Computed values

HSE06+SOC predicts that conduction electrons in cubic CsLiMoO4 has a peak thermoelectric power factor per relaxation time at 300 K of 18 ×10¹⁰ W/(m K² s), a peak thermoelectric power factor per relaxation time at 600 K of 31 ×10¹⁰ W/(m K² s) and a peak thermoelectric power factor per relaxation time at 900 K of 34 ×10¹⁰ W/(m K² s).
r2SCAN predicts that the Fe-Rh-Ir-Pd compound FeRhIrPd in P4mm has an abs(C_Q) for Ir of 45.5 MHz and a frequency of the uppermost Ir NQR line of 22.7 MHz.
r²SCAN+SOC gives the Fe-Co-Ni compound Fe2Co3Ni in Cmmm a Fe orbital moment for magnetization along the c axis of 0.050 μB and a m_orb(Fe) for M ∥ b of 0.050 μB.
r²SCAN+SOC gives LaCoIr in C2/m a La orbital moment for magnetization along [302] of -0.005 μB and a Co orbital moment for magnetization along [302] of 0.087 μB.
r²SCAN+rVV10 with HSE06 band edges gives an orthorhombic Bi2S3 (100)/cubic BeSe (100) junction a conduction band lineup (Bi2S3 measured from BeSe) of -2.95 eV.
r²SCAN+SOC predicts that barium cobalt oxide (Ba2CoO4) in Cmcm has a magnetic anisotropy constant K of 0.13 MJ/m³ and an anisotropy energy E_ani of 0.11 meV per magnetic atom.
r2SCAN gives the Sr-La-Ir compound SrLaIr4 in F-43m a shear modulus G of 44.3 GPa, a Young's modulus of 123 GPa and a universal anisotropy of 0.01.
r2SCAN gives Ni2Cu6Au in R-3m a gold electric field gradient (V_zz) of -7.66 ×10²¹ V/m², an EFG asymmetry (Au) of 0.00, an abs(C_Q) for Au of 101 MHz and a frequency of the uppermost Au NQR line of 50.7 MHz.
r2SCAN gives palladium platinum boride (PdPt2B) in Imma a platinum electric field gradient (V_zz) of 5.78 ×10²¹ V/m² and an EFG asymmetry (Pt) of 0.47.
HSE06 predicts that the point defect V_In in chalcopyrite As2GaIn has a (+3/+1) level relative to the valence band maximum of 0.17 eV, a (+3/+1) level's depth below the conduction band minimum of 0.70 eV, a (+1/-3) level relative to the valence band maximum of 0.64 eV and a (+1/-3) level's depth below the conduction band minimum of 0.22 eV.
r2SCAN predicts that the 193Ir Mössbauer spectrum of Zr-Fe-Ir compound Zr4FeIr in I422 has a quadrupolar splitting for Ir of -2.76 mm/s, an iridium electric field gradient (V_zz) of -17.9 ×10²¹ V/m² and an EFG asymmetry (Ir) of 0.00.
HSE06 predicts that Rb3ThPu2Se6 in C2/m has a theoretical energy band gap of 0.44 eV.
r²SCAN+SOC gives the Co-Pd-Cu compound CoPd5Cu4 in P4/mmm a Co orbital moment for magnetization along the c axis of 0.118 μB.
r2SCAN gives silver gold fluoride (Ag3AuF12) in P-1 a gold electric field gradient (V_zz) of -6.23 ×10²¹ V/m², an EFG asymmetry (Au) of 0.55, an abs(C_Q) for Au of 82.4 MHz and a frequency of the uppermost Au NQR line of 43.3 MHz.
HSE06+SOC predicts that positive charge carriers (holes) in iron arsenide (FeAs4) in C2/m has a peak thermoelectric power factor per relaxation time at 900 K of 30 ×10¹⁰ W/(m K² s).
HSE06+SOC gives positive charge carriers (holes) in Ca2NPSr in P4/mmm a peak thermoelectric power factor per relaxation time at 300 K of 5.2 ×10¹⁰ W/(m K² s), a peak thermoelectric power factor per relaxation time at 600 K of 17 ×10¹⁰ W/(m K² s) and a peak thermoelectric power factor per relaxation time at 900 K of 33 ×10¹⁰ W/(m K² s).
r2SCAN predicts that the Zr-Mn-Fe compound Zr6MnFe5 in Immm has a mean local plus induced spin moment per Mn atom of 2.89 μB.
r²SCAN+SOC gives gamma′-GaSe an intrinsic S at 600 K of -357 μV/K.
HSE06+SOC gives ThAs2 in Pnma an undoped a-axis Seebeck coefficient at 600 K of 7 μV/K.
r²SCAN+SOC predicts that conduction electrons in strontium aluminum oxide (SrAl12O19) in P63/mmc has a Seebeck coefficient at 300 K and a carrier concentration of 1e+18 cm⁻³ of -391 μV/K, a Seebeck coefficient at 300 K and a carrier concentration of 1e+19 cm⁻³ of -202 μV/K and a Seebeck coefficient at 300 K and a carrier concentration of 1e+20 cm⁻³ of -64 μV/K.
r²SCAN+rVV10 gives Fm-3m YB12(111) on R-3m Al4C3(0001) a dipole-induced potential shift at the interface of 1.54 eV.
r²SCAN+SOC gives calcium cobalt phosphide (CaCo6P4) in P-6m2 a magnetic anisotropy constant K of 0.053 MJ/m³ and an anisotropy energy E_ani of 0.0071 meV per magnetic atom.
r2SCAN predicts that the Sc-Pt-Zn compound Sc2Pt2Zn in P4/mbm has a platinum electric field gradient (V_zz) of 16.8 ×10²¹ V/m² and an EFG asymmetry (Pt) of 0.27.
r²SCAN with HSE06 band edges predicts that the point defect Hf_Zr in calcium hafnium zirconium oxide (Ca2HfZrO6) in P21/c (Δμ at the growth limit of lowest defect ΔH_f) (remark: further charges may be stable) has a defect formation energy at the valence band maximum (q = 0) of 0.00 eV.
r²SCAN with HSE06 band edges predicts that Ti on Mg's site in MgO in Fm-3m (in the growth that favours it most) has a defect formation energy at mid-gap of -0.37 eV.
r2SCAN predicts that the 197Au Mössbauer spectrum of strontium gold fluoride (SrAuF6) in P-1 has a quadrupolar splitting for Au of -2.38 mm/s, a gold electric field gradient (V_zz) of -22.3 ×10²¹ V/m² and an EFG asymmetry (Au) of 0.19.
r²SCAN+SOC predicts that MgFePd14 in P4/mmm has a magnetic anisotropy constant K of -0.39 MJ/m³ and an anisotropy energy E_ani of -0.57 meV per magnetic atom.
r²SCAN+SOC gives thallium copper manganese selenide (TlCuMnSe2) in I-4m2 a Mn orbital moment for magnetization along [1 −1 0] of 0.020 μB and a Mn orbital moment for magnetization along [110] of 0.020 μB.
r2SCAN gives ZnIn2GeO6 in R3 a hole polaron effective mass of 7.2 m₀.
r2SCAN predicts that the 193Ir Mössbauer spectrum of LaIrSn5 in P4/mmm has a quadrupolar splitting for Ir of 0.57 mm/s, an iridium electric field gradient (V_zz) of 3.70 ×10²¹ V/m² and an EFG asymmetry (Ir) of 0.00.
r2SCAN gives silver nickel platinum oxide (AgNiPtO4) in Imma a spin wave stiffness D of 266 meV Å² and a magnetic exchange stiffness (A_ex) of 1.3 pJ/m.
r2SCAN gives Sr2MnHfS5 in Cmc21 a lowest magnon propagation speed of 0.36 km/s.